First-principles data

Task: estimate the optB88-vdW//rev-vdW-DF2 result for SiHF₃ on the Mo/Si-terminated (110) surface of tetragonal MoSi₂ (remark: the same calculation in rev-vdW-DF2 missed its lab check on binding energies).
Answer: free energy of adsorption with harmonic vibrational contributions at 200 °C and 10 Pa 0.11 eV, free energy of adsorption with harmonic vibrational contributions at 300 °C and 10 Pa 0.35 eV and free energy of adsorption with harmonic vibrational contributions at 400 °C and 10 Pa 0.58 eV

Task: estimate the RPBE//rev-vdW-DF2 result for O₂ on Si-terminated NbSi₂(101̄2) (remark: the same calculation in rev-vdW-DF2 missed its lab check on binding energies; some starts fell apart, so it may be short-lived).
Answer: free energy of adsorption with harmonic vibrational contributions at 200 °C and 10 Pa -0.78 eV, free energy of adsorption with harmonic vibrational contributions at 300 °C and 10 Pa -0.54 eV and free energy of adsorption with harmonic vibrational contributions at 400 °C and 10 Pa -0.30 eV

Q: What does rev-vdW-DF2 give for SiCl₂I₂ adsorbed at the Ru/Si-terminated (110) face of CsCl-type RuSi (remark: this method missed its lab check on binding energies; some starts fell apart, so it may be short-lived)?
A: The free energy of adsorption with harmonic vibrational contributions at 200 °C and 10 Pa is 0.25 eV, the free energy of adsorption with harmonic vibrational contributions at 300 °C and 10 Pa is 0.51 eV and the free energy of adsorption with harmonic vibrational contributions at 400 °C and 10 Pa is 0.77 eV.

Q: What does rev-vdW-DF2 give for AlCl on Al-terminated RuAl(100) (remark: this method missed its lab check on binding energies)?
A: The free energy of adsorption with harmonic vibrational contributions at 200 °C and 10 Pa is -0.30 eV, the free energy of adsorption with harmonic vibrational contributions at 300 °C and 10 Pa is -0.06 eV and the free energy of adsorption with harmonic vibrational contributions at 400 °C and 10 Pa is 0.16 eV.

Task: estimate the optB88-vdW//rev-vdW-DF2 result for the SiCl₄/Mo(321) adsorption system (remark: the same calculation in rev-vdW-DF2 missed its lab check on binding energies; some starts fell apart, so it may be short-lived).
Answer: free energy of adsorption with harmonic vibrational contributions at 200 °C and 10 Pa 0.31 eV, free energy of adsorption with harmonic vibrational contributions at 300 °C and 10 Pa 0.53 eV and free energy of adsorption with harmonic vibrational contributions at 400 °C and 10 Pa 0.76 eV

Q: What does rev-vdW-DF2 give for adsorbed SiF₄ on Si-terminated C54-TiSi₂(111) (remark: this method missed its lab check on binding energies)?
A: The free energy of adsorption with harmonic vibrational contributions at 200 °C and 10 Pa is 0.88 eV, the free energy of adsorption with harmonic vibrational contributions at 300 °C and 10 Pa is 1.09 eV and the free energy of adsorption with harmonic vibrational contributions at 400 °C and 10 Pa is 1.29 eV.

Task: estimate the optB88-vdW//rev-vdW-DF2 result for the WBr₄/W(110) adsorption system (remark: the same calculation in rev-vdW-DF2 missed its lab check on binding energies; some starts fell apart, so it may be short-lived).
Answer: free energy of adsorption with harmonic vibrational contributions at 200 °C and 10 Pa -4.20 eV, free energy of adsorption with harmonic vibrational contributions at 300 °C and 10 Pa -3.90 eV and free energy of adsorption with harmonic vibrational contributions at 400 °C and 10 Pa -3.61 eV

Q: What does r²SCAN+rVV10//rev-vdW-DF2 give for CH3CH(CH3)CH(CH3)CH3 adsorbed on Ru(10-15) (remark: the same calculation in rev-vdW-DF2 missed its lab check on binding energies)?
A: The free energy of adsorption with harmonic vibrational contributions at 200 °C and 10 Pa is 0.00 eV, the free energy of adsorption with harmonic vibrational contributions at 300 °C and 10 Pa is 0.26 eV and the free energy of adsorption with harmonic vibrational contributions at 400 °C and 10 Pa is 0.51 eV.

Q: What does rev-vdW-DF2 give for SiHI₃(ads) on NiSi(111) with Ni/Si termination (remark: this method missed its lab check on binding energies)?
A: The free energy of adsorption with harmonic vibrational contributions at 200 °C and 10 Pa is 0.49 eV, the free energy of adsorption with harmonic vibrational contributions at 300 °C and 10 Pa is 0.76 eV and the free energy of adsorption with harmonic vibrational contributions at 400 °C and 10 Pa is 1.02 eV.

Task: estimate the r²SCAN+rVV10//rev-vdW-DF2 result for CH3CH(CH3)NCCH2 adsorbed on Al/Ni-terminated NiAl(110) (remark: the same calculation in rev-vdW-DF2 missed its lab check on binding energies).
Answer: free energy of adsorption with harmonic vibrational contributions at 200 °C and 10 Pa -0.63 eV, free energy of adsorption with harmonic vibrational contributions at 300 °C and 10 Pa -0.33 eV and free energy of adsorption with harmonic vibrational contributions at 400 °C and 10 Pa -0.03 eV

Task: estimate the r²SCAN+rVV10//rev-vdW-DF2 result for CH₃CCH(ads) on CoAl(110) with Al/Co termination (remark: the same calculation in rev-vdW-DF2 missed its lab check on binding energies; the slab's lower magnetic state isn't used).
Answer: free energy of adsorption with harmonic vibrational contributions at 200 °C and 10 Pa -2.00 eV, free energy of adsorption with harmonic vibrational contributions at 300 °C and 10 Pa -1.73 eV and free energy of adsorption with harmonic vibrational contributions at 400 °C and 10 Pa -1.47 eV

Task: estimate the rev-vdW-DF2 result for the BH₂F/Rh(211) adsorption system (remark: this method missed its lab check on binding energies; some starts fell apart, so it may be short-lived).
Answer: free energy of adsorption with harmonic vibrational contributions at 200 °C and 10 Pa -0.95 eV, free energy of adsorption with harmonic vibrational contributions at 300 °C and 10 Pa -0.71 eV and free energy of adsorption with harmonic vibrational contributions at 400 °C and 10 Pa -0.47 eV

Task: estimate the optB88-vdW//rev-vdW-DF2 result for BH₂OCH(CH₂N(CH₃)₂)(CH₃) on Ni(111) (remark: the same calculation in rev-vdW-DF2 missed its lab check on binding energies).
Answer: free energy of adsorption with harmonic vibrational contributions at 200 °C and 10 Pa -0.44 eV, free energy of adsorption with harmonic vibrational contributions at 300 °C and 10 Pa -0.16 eV and free energy of adsorption with harmonic vibrational contributions at 400 °C and 10 Pa 0.12 eV

Task: estimate the optB88-vdW//rev-vdW-DF2 result for CH₄(ads) on Al₃Sc(111) with Al/Sc termination (remark: the same calculation in rev-vdW-DF2 missed its lab check on binding energies).
Answer: free energy of adsorption with harmonic vibrational contributions at 200 °C and 10 Pa 0.65 eV, free energy of adsorption with harmonic vibrational contributions at 300 °C and 10 Pa 0.82 eV and free energy of adsorption with harmonic vibrational contributions at 400 °C and 10 Pa 0.98 eV

Task: estimate the rev-vdW-DF2 result for TaBr4 adsorbed on Al-terminated Al3Ta(110) (remark: this method missed its lab check on binding energies).
Answer: free energy of adsorption with harmonic vibrational contributions at 200 °C and 10 Pa -1.94 eV, free energy of adsorption with harmonic vibrational contributions at 300 °C and 10 Pa -1.64 eV and free energy of adsorption with harmonic vibrational contributions at 400 °C and 10 Pa -1.35 eV

Task: estimate the r²SCAN+rVV10//rev-vdW-DF2 result for MeCpH adsorbed on Ir(111) (MeCpH: 1-methylcyclopentadiene) (remark: the same calculation in rev-vdW-DF2 missed its lab check on binding energies).
Answer: free energy of adsorption with harmonic vibrational contributions at 200 °C and 10 Pa -1.45 eV, free energy of adsorption with harmonic vibrational contributions at 300 °C and 10 Pa -1.15 eV and free energy of adsorption with harmonic vibrational contributions at 400 °C and 10 Pa -0.84 eV